Computed values

According to r²SCAN+rVV10//rev-vdW-DF2, the reaction NiCl2* + Si* -> NiCl* + SiCl* on silicon-terminated NiSi2(111) precovered with 15.6 Si/nm² (slab cell with a surface area of 1.15 nm²) (remark: the same calculation in rev-vdW-DF2 missed its lab check on clean surfaces' barriers; an adsorbed state may be short-lived; the surface itself rearranges; a lower path, on which other bonds change too, may exist; the path may rise further; only an estimate, as no saddle converged) has a reverse activation energy relative to the separately adsorbed products of 1.05 eV.

According to rev-vdW-DF2, the reaction Ru(acac)2(CO)2* + O* → Ru(CH3C(O)CHC(CH2)O)(acac)(CO)2* + OH* on Ru(0001) precovered with 7.5 O per nm² (1.59 nm² cell, acac: acetylacetonate) (remark: this method missed its lab check on clean surfaces' barriers) has an activation energy relative to the separately adsorbed reactants of 1.05 eV.

At the r²SCAN+rVV10 level, a substrate-free HfO2 film 6 cation layers thick, cut parallel to the (010) plane of the non-polar Pbcn crystal (indexing cell 4.9 Å × 5.7 Å × 5.2 Å, H2O uptake of 2 per 25 Å² per side) (remark: not checked against measurements; it may have no barrier to the lower form; sensitive to the arrangement of H; only metastable) shows an absolute electrostatic potential energy difference between the vacuum regions on either side of the slab of 0.03 eV and a change in ionization potential relative to the bare film (from the bulk VBM, averaged over both surfaces) of -1.09 eV.

According to r²SCAN+rVV10, 4H-SiC(000-1), with one H on each top C atom, after adsorbing 6.1 HCl per nm² (0.98 nm² cell) (remark: a rebuilt layer, which a real surface needn't reach; on the hexagonally stacked one of this polytype's two terraces) has a mean net atomic charge (Bader) of added H with 1 C neighbors of 0.00 e and a ⟨d(H–C)⟩ for added H bonded to 1 C of 1.084 Å.

At the RPBE//r²SCAN+rVV10 level, the reaction O-H* + TiCp(NMe2)3 → O-Ti(C5H5)(NMe2)2* + HNMe2 (first ligand exchange) on α-cristobalite SiO2(101) with 4.9 single silanols per nm² (1.63 nm² cell) (remark: not checked against measurements; includes a rearrangement after desorption) shows a ΔE for desorption of the volatile product of -1.33 eV.

At the DFT-r2SCAN level, decohesion at a (001) layer of niobium atoms substituting for molybdenum in tetragonal Mo1 Si2 (I4/mmm) (C11b, Nb areal density 2.44 atoms/nm², i.e. 1 per 4 primitive cells of the cleavage plane, no net charge, cleavage between layers separated by 1.33 Å, symmetric Si termination) shows a normal traction T_n at rigid opening δ = 2.2 Å of 5.18 GPa.

At the RPBE//r²SCAN+rVV10 level, the removal of one surface atom as Rh(g) on F-covered Rh(100) at a coverage of 3.5 F atoms/nm², starting from the clean surface (1.15 nm² slab cell) (remark: not checked against measurements; an upper bound) shows a lowest-energy removal cost among the sites examined, any ligands taken off the surface of 5.43 eV.

At the ωB97X-D3(BJ) level, an intermediate in the gas-phase ligand-exchange reaction MoO2F2 + TiCl4 → MoO2ClF + TiCl3F (total spin 0, having both the existing and the new bonds) shows a r(Ti–F) for the bond made in the reaction of 2.02 Å and a MBO of the Ti–F bond that forms in the reaction of 0.35.

According to TASK, a vacant oxygen site near the boundary between (001)-oriented SnO and its amorphous Al2O3 overlayer (d = 6.1 Å from interface 2 into a-Al2O3, local coordination 3 × Al) (remark: one site in one model; one charge is only metastable; not converged with the cell's size; the same calculation in HSE06 missed its lab check) has a trap energy E_T − E_V for the +1/0 transition, with respect to the SnO valence band of -0.34 eV.

At the DFT-r2SCAN level, As substituting for Si at the Σ9 (221)[1-10] symmetric tilt grain boundary in diamond-cubic Si (substituting on the most compressed Si site, charge +1, one solute atom per 1.33 nm²) (remark: not checked against measurements; no finite-size charge correction) shows an energy change on moving the solute from a substitutional site in bulk Si to the segregation site of -0.13 eV.

According to DFT-r2SCAN, the Mn_i defect in cubic SrTiO3 (remark: this charge state isn't settled) has a Q_Bader(Mn), q = +7 of 1.90 e and a Q_Bader(Mn), q = +5 of 1.85 e.

According to DFT-r2SCAN, an W atom dissolved interstitially in amorphous Ga2O3 (E_F halfway between the valence and conduction band edges) (remark: not checked against measurements; a learned potential made the glass; a higher charge may be more stable; charge or spin leaves the guest in some cells) has a q of the most stable charge state of 5 e.

At the DD-PBE0 on HSE06 geometries level, Li on Al's site next to S on N's site in wurtzite AlN (P63mc) (charge +2, spin 3/2, about C3v symmetry, nucleus: Al with 4 N at 1.87 to 1.89 Å, 1.89 Å from the atom with the most spin, mean of 6 alike) (remark: the ground state is unsure; the isotropic part lacks core polarization) shows a ²⁷Al isotropic hyperfine coupling constant of -9.16 MHz and a b(²⁷Al) = (A_∥ − A_iso)/2 of 0.29 MHz.

At the rev-vdW-DF2 level, splitting of surface-bound SiHOC(CH3)(CHC(CH3)(O)) into acac* and SiH* on the Co/Si-terminated (110) facet of CoSi2 (acac: acetylacetonate) (remark: this method missed its lab check; the surface itself rearranges; only an estimate, as no saddle converged) shows an E_TS − E_IS, with the adsorbed reactant as initial state of 0.39 eV.

At the HSE06 ΔSCF on r²SCAN geometries level, La_Al-Ga_Al in corundum (Al2O3) (charge 0, atom: Ga with 6 O at 1.88 to 2.07 Å, part of the defect) (remark: such values missed their lab check, which had only other elements) shows a ΔE_B(Ga 2p) relative to Ga_Al (q = 0) of -0.12 eV.

According to harmonic transition-state theory on optB88-vdW//rev-vdW-DF2, the reaction MoO2Cl2* → MoO2Cl* + Cl* on Mo(321) precovered with 7.2 CO per nm² (1.11 nm² cell) (remark: the same calculation in rev-vdW-DF2 missed its lab check on clean surfaces' barriers; the barrier may be too high, as the path starts above the reactants' lowest state; the surface itself rearranges; the layer rearranges into a higher form than its reference, and a lower one may exist; may be too fast, as any rise to the separated fragments isn't counted) has a log10 of the reactive sticking probability at 300 °C, assuming no blocking by the layer of 0.0.